| formula | space group | method | heat of formation [eV per atom] |
|---|---|---|---|
| InAl2NAs2 | P3m1 | PET-OMat-S (machine-learned potential) | -0.33 |